1. polar o-phase (Pca21) Hf0.5Zr0.5O2 (111) film with 6 layers of metal ions and vacuum on both sides, polar axis c, Hf and Zr in alternate planes, with 1 × (OH⁻ added on the positive face and H⁺ added on the negative face), doped with 2 La for Hf and 1 O vacancy per 45 Å² cell, dopants in the outermost cation layer at the polarization's positive face: r2SCAN+rVV10 (remark: not checked against measurements) solution energy (hexagonal La2O3 consumed, monoclinic HfO2 formed) -1.055 eV per La
2. polar o-phase (Pca21) ZrO2 (111) film with 6 layers of metal ions and vacuum on both sides, polar axis c, with 1 × (OH⁻ added on the positive face and H⁺ added on the negative face), doped with 1 La for Zr and 1 interstitial H per 46 Å² cell, dopants in the outermost cation layer at the polarization's positive face: PBEsol on r2SCAN+rVV10 geometries (remark: not checked against measurements) E_sol (from H2O and hexagonal La2O3, releasing m-ZrO2) -2.048 eV per La
3. unsupported 7-cation-layer slab model of the (0001) surface of α-Al2O3 (corundum, R-3c), Miller-indexed on a 4.8 × 4.8 × 13.0 Å cell, 2×2 surface supercell, no adsorbates, 1 La replacing Al per 78 Å² cell in the first subsurface cation layer: PBEsol on r2SCAN+rVV10 geometries (remark: not checked against measurements) solution energy (taking up hexagonal La2O3 and giving off corundum) 2.765 eV per La, change in vacuum-level discontinuity on dopant incorporation (surface near the dopants minus remote surface) -0.98 eV